DFT results

Compound; Case; Method; Remark; Infrared intensity per cell for polarization perpendicular to the surface [km/mol]
α-cristobalite SiO2(101) with 4.9 single silanols per nm²; "band of the Hf-O stretch of OH bonded to Hf (mixed with the motion of the slab's own bonds; the highest in wavenumber of 3 such; one mode per cell) at the reacting site before the step Hf-O-H* + SiCl4 → Hf-O-SiCl3* + HCl (earlier: HfCl4 binds at O-H and loses Cl as HCl, then H2O replaces the grafted group's Cl with OH, releasing HCl (three times)), 1.6 nm² cell"; r²SCAN+rVV10; "not checked against measurements; less sure, as it couples to atoms that were held"; 98
Si(001)-2×1 surface without adsorbates; band of the symmetric Si-Cl stretch of Cl bonded to Si (one mode per cell) at the reacting site after the step SiH2Cl2(g) → SiHCl2* + H* (at neighbouring atoms of two dimers in one row (bare Ge and bare Ge)), 2.4 nm² cell; GGA-PBEsol; "not checked against measurements; the product may have lower forms"; 16